Calculated properties

## GaAs(110)-supported Mg_5 cluster (bare support), most stable structure located, not reacted with the substrate
r2SCAN+rVV10 results
remark: this method missed its lab check; the flat form isn't level
energy released per atom when isolated adatoms aggregate into the cluster (positive if exothermic): 0.10 eV
energy per atom relative to the bulk metal: 0.09 eV
E_b = (E_slab + n E_atom − E_cluster/slab)/n: 1.73 eV
energy to split into supported clusters of 3 and 2 atoms: 0.80 eV

## reaction SiH3CH3* → CH3* + SiH3* on Co/Si-terminated CoSi(100) precovered with 6.8 CH3 per nm², cell cross-section 1.17 nm^2
rev-vdW-DF2 results
remark: the layer rearranges into a higher form than its reference, and a lower one may exist
C-Si bond length in the transition state (breaking bond): 2.72 angstrom
imaginary frequency of the transition state (magnitude, rigid slab): 92 cm-1
net QTAIM charge on the adsorbate in the transition state: -0.35 e
ZPE correction to E_a,fwd: -0.01 eV

## the reaction Ti(N(CH3)2)2Cl2* + SiH3* → Ti(N(CH3)2)2Cl* + SiH3Cl* on Si-terminated C49-TiSi2(021) (axes a < c < b)
RPBE//rev-vdW-DF2 results
remark: this method puts whole depositions too far uphill
energy of reaction with all species adsorbed separately: 0.68 eV

## monoclinic HfO2 (P21/c), Os on Hf's site, charge -3, spin 1/2, about C1 symmetry, nucleus: Os with 4 O at 1.97 to 2.09 Å and 1 Hf at 2.62 Å, part of the defect and with the most spin
DD-PBE0 on HSE06 geometries results
remark: transition-metal guests' couplings missed their lab check; this charge is never the stable one; much of the isotropic part may be the PAW potential's error; the PAW potential made test molecules' isotropic parts too large; the orbital term is left out, and may be large; the isotropic part lacks core polarization
¹⁸⁹Os HFC constant a_iso: -318 MHz

## non-crystalline In–Ga–Zn oxide with [In]:[Ga]:[Zn] = 2:1:3, O atom (bonded to 1 In, 1 Ga and 2 Zn; 3.13 Å from the defect) at an O vacancy holding two H (charge +2; as one H on metal and a hydroxyl; the missing O was bonded to 3 In and 1 Zn; nearest metals In at 2.0 Å, Zn at 2.3 Å, In at 2.4 Å, In at 2.8 Å and Zn at 2.8 Å)
r²SCAN results
remark: not checked against measurements; a learned potential made the glass; without the cell's charged background, about 0.2 eV higher per unit of positive charge; with the core hole its sign may differ
initial-state O 1s core-level shift (CLS) from the mean O binding energy in the defect-free film: 0.79 eV
O 1s BE shift (initial state only, same atom, defective minus pristine): 0.34 eV

## amorphous Ga-Zn oxide (Ga:Zn = 2:1), O atom (neighbours Ga at 1.80 Å (which has 4 O), Zn at 1.91 Å (4 O), Ga at 1.99 Å (5 O)), defect-free, quenched sample 3, 1 eV broadening, energy scale calibrated to ZnO's measured peak
LAK with a full core hole on r2SCAN geometries results
remark: not checked against measurements; a learned potential made the glass
O K-edge absorption cross section at the 1st of 4 peaks: 0.82 Mb
O K-edge absorption cross section at the 2nd of 4 peaks: 0.83 Mb
O K-edge XAS peak height (absolute cross section, 3rd of 4 peaks): 0.66 Mb
oxygen K-edge X-ray absorption cross section at peak 4 of 4: 0.51 Mb

## La on Si's site in a stack of amorphous HfO2 and amorphous SiO2 between TiN(001) electrodes with 1.7 more O per nm², 3.5 Å from the electrode's outer plane at interface 2 (with the amorphous SiO2), in the amorphous SiO2, at a site bonded to 4 O, 8.6×10¹³ per cm²
r²SCAN results
remark: one site in one model; the defect moves or rebonds away from this site; includes another atom's leaving its site; only its sign was checked against measurements
ΔΦ_B,n (> 0 when the effective work function increases): 0.68 eV

## non-crystalline In–Ga–Zn oxide with [In]:[Ga]:[Zn] = 2:1:2, Zn atom (bonded to 4 O; 3.78 Å from the defect) at interstitial H (charge -1; as H on metal; nearest metals Zn at 1.6 Å, Ga at 2.9 Å, In at 3.0 Å, Zn at 3.0 Å and In at 3.5 Å)
r²SCAN results
remark: not checked against measurements; a learned potential made the glass; usually not the lowest form at this charge; without the cell's charged background, about 0.2 eV higher per unit of positive charge; with the core hole its sign may differ
initial-state Zn 1s core-level shift (CLS) from the mean Zn binding energy in the defect-free film: -0.15 eV
Zn 1s BE shift (initial state only, same atom, defective minus pristine): -0.12 eV

## bare Mo(110), band of the skeletal bend at CH bonded to two C and two Mo (mixed with the skeletal bend at C bonded to two C and two Mo; the higher in wavenumber of 2 such; one mode per cell) at the reacting site after the step C5H5* → C5H4* + H* (earlier: Cp is adsorbed alone), 1.1 nm² cell
rev-vdW-DF2 results
remark: such values missed their lab check in r2SCAN+rVV10; the product may have lower forms
harm. freq.: 611 cm-1

## gaseous IrOF3, name: trifluorooxoiridium
binary-encounter-Bethe (BEB) theory on G0W0 levels//ωB97X-D3(BJ) results
remark: not checked against measurements
⟨σ_ion v⟩ for Maxwellian electrons at kT_e = 2 eV: 5.8e-17 m³/s
⟨σ_ion v⟩ for Maxwellian electrons at kT_e = 3 eV: 7.2e-16 m³/s
⟨σ_ion v⟩ for Maxwellian electrons at kT_e = 5 eV: 6.7e-15 m³/s
⟨σ_ion v⟩ for Maxwellian electrons at kT_e = 10 eV: 4.7e-14 m³/s

## Si2CN4 (Aea2, #41), point defect Fe(C)
r2SCAN with HSE06 band edges results
remark: less sure for a partly filled d or f shell; the host's gap may be too narrow; this method missed its lab check
ε(+/0) − E_v: 1.31 eV
E_c − ε(+/0): 4.46 eV
ε(0/-) − E_v: 3.24 eV
E_c − ε(0/-): 2.53 eV
ε(-/2-) − E_v: 4.23 eV
E_c − ε(-/2-): 1.54 eV

## the gas-phase ligand exchange MoBr4 + SiCl4 → MoBr3Cl + SiBrCl3
transition-state theory with Eckart tunneling on ωB97M-V//ωB97X-D3(BJ) results
remark: not checked against measurements; a lower saddle may exist
log10 rate constant (cm3 molecule-1 s-1, 100 °C, high-P limit): -30.6
log10 rate constant (cm3 molecule-1 s-1, 200 °C, high-P limit): -27.2
log10 rate constant (cm3 molecule-1 s-1, 300 °C, high-P limit): -25.0
log10 rate constant (cm3 molecule-1 s-1, 400 °C, high-P limit): -23.4

## a Ga dangling bond (backed by two As and one O) near the interface of Al2O3 on cation-terminated In0.5Ga0.5As(001), 0.5 Å into the In0.5Ga0.5As from interface 1, the upper cation-terminated (001) face of In0.5Ga0.5As against Al2O3, total charge 0, reaction: among the atoms of Ga• + NH3, a step that breaks N-H and forms Ga-H and Al-O
RPBE results
remark: one path at one site in one model; a more direct path may be much lower; not checked against measurements
TS energy referenced to the separated reactants, neutral dangling bond and gas-phase NH3: 1.83 eV

## rhombohedral LaAlO3, diffusion of interstitial As, path: the lowest for long-range travel, charge +3
HSE06 results
remark: rough, as the host's stress is far from linear; an unconfirmed saddle; not checked against measurements
lowest eigenvalue of the saddle-point elastic dipole tensor relative to the orientation-averaged ground state (positive for lattice expansion): -9.6 eV
ΔP_2 (ΔP_1 ≤ ΔP_2 ≤ ΔP_3), principal values of the saddle-point elastic dipole minus the orientation-averaged ground-state dipole, positive = expansive: -3.5 eV
largest principal value of the saddle-point elastic dipole tensor relative to the orientationally averaged ground-state dipole tensor (positive for lattice expansion): 12.8 eV

## reaction H2O + Si(OH)3(OSc(OH)2(H2O)) → Si(OH)4 + Sc(OH)3(H2O) in aqueous solution, 1 M in pure H2O, no dissociation, no explicit solvent waters
PBE0-D3(BJ)/SMD//B3LYP-D4 results
remark: checked against only a few measurements
reaction Gibbs energy Δ_rG at 25 °C: 20.3 kJ mol⁻¹

## AlN(0001), with three F for every four top Al atoms, C atom (bonded to 3 H and N; C-N 1.49 Å; one of 2 alike) of intact adsorbed Hf(NMe2)4, coverage 1.00 per nm²
PBEsol ΔSCF on r2SCAN+rVV10 geometries results
remark: not checked against measurements; the slab has an unscreened polarization field; partly dissociated, with a bond stretched by over 18%; a bond of the surface opens
core-level shift of C 1s, referenced to C bonded to 3 H and N in isolated Hf(NMe2)4, mean of 8 such atoms: 0.48 eV

## gas-phase dissociation Sb(NHMe)3⁺ → Sb(NHMe)2 + NHMe⁺ (rearranged)
ωB97M-V//ωB97X-D3(BJ) results
remark: not checked against measurements
dissociation energy at 0 K: 1.01 eV

## Si(111), with one OH on each top Si atom, ordered monolayer of the aminosilane C22H49NSi (O-H* + R-SiMe2(NMe2) → O-SiMe2R* + HNMe2, R = octadecyl), molecular coverage 2.61 nm⁻², 1 per periodic cell
rev-vdW-DF2 results
remark: this kind of calculation missed its lab check
monolayer thickness d between the uppermost atoms of the uncoated substrate and of the molecules, neglecting H: 13.4 angstrom

## iridium interstitial in amorphous InGaZnO4, total charge +3, E_F halfway between the band edges, sample mean over cells with the metal at each cell's lowest-energy site
HSE06 on r2SCAN geometries results
remark: not checked against measurements; a learned potential made the glass; charge or spin leaves the guest in some cells; an electronic state is unsure
solution energy with a gas-phase Ir atom as reference: -6.98 eV

## monoclinic ZrO2, O vacancy, 3-fold O site, q = +2, 1e20 cm⁻³ defects, no phonon-carrier scattering, a < b < c setting
HSE06 (partly with r2SCAN force constants) + T-matrix and Boltzmann transport results
remark: the same calculation in r2SCAN missed its lab check on dopants that give free carriers; the defect's scattering is probably a little low; the host's anharmonic force constants fit less well than usual; a lower structure may have been missed; this charge state may not be the stable one
b-axis lattice thermal conductivity κ_lat at 300 K: 9.66 W/mK

## amorphous In-Zn-O with In:Zn = 5:1, O atom (neighbours In at 2.07 Å (which has 5 O), In at 2.07 Å (5 O), In at 2.14 Å (5 O)), melt-quench model no. 2, without defects, 1 eV smearing, energy calibration from the experimental ZnO peak position
LAK with a full core hole on r2SCAN geometries results
remark: not checked against measurements; a learned potential made the glass
O K-edge absorption cross section at the 1st of 3 peaks: 1.03 Mb
O K-edge absorption cross section at the 2nd of 3 peaks: 0.79 Mb
O K-edge XAS peak height (absolute cross section, 3rd of 3 peaks): 0.43 Mb

## 4H-SiC (P63mc), Al on Si's site next to F on C's site, 4H polytype, charge +1, spin 1/2, on the hexagonal site of Si and the quasi-cubic site of C, about Cs symmetry, nucleus: Si with 4 C at 1.87 to 1.89 Å, 3.08 Å from the atom with the most spin
HSE06 results
remark: this charge is never the stable one; the isotropic part lacks core polarization
²⁹Si isotropic hf coupling (A_xx + A_yy + A_zz)/3: -25.6 MHz
axial spin-dipolar term b of the ²⁹Si A-tensor (A∥ = a_iso + 2b): -0.70 MHz

## hexagonal La2O3 (P-3m1), Li on La's site
r²SCAN results
shortest Li–O bond length, q = 0: 1.99 angstrom
Δr(Li) from the lattice site, q = 0: 0.58 angstrom
shortest Li–O bond length, q = -2: 2.06 angstrom
Δr(Li) from the lattice site, q = -2: 0.74 angstrom

## ZrSi2 (Cmcm, #63), one excess P atom, occupying a Si site after displacing its Si atom
r²SCAN results
remark: not checked against measurements; a host atom left its site as it relaxed
formation energy relative to the most stable P site in the extreme Zr-rich limit, where a native defect has zero formation energy: 3.85 eV
formation energy relative to the most stable P site in the extreme Si-rich limit, where a native defect has zero formation energy: 2.28 eV
formation energy relative to the most stable P site, at the midpoint of the chemical potential range: 3.06 eV